Crystal  Symmetry  Case  Theory  Strain-induced change in total energy [meV per atom]  Mean in-plane normal stress in the tension-positive convention [GPa]
monoclinic WAlO4  C2/m, No. 12  +1% isotropic strain within the (100) plane  r²SCAN  2.485  4.257